Simulation summary

compound & case & method & Voronoi spin population of the atom [electrons] \\
\hline
3C-SiC & Ag_Si defect, 3C polytype, charge -2, spin 1/2, about C3v symmetry, nucleus: C with 3 Si at 1.80 to 1.81 Å and 1 Ag at 2.15 Å, 3.51 Å from the atom with the most spin, mean of 3 alike & r²SCAN on HSE06 geometries & 0.056 \\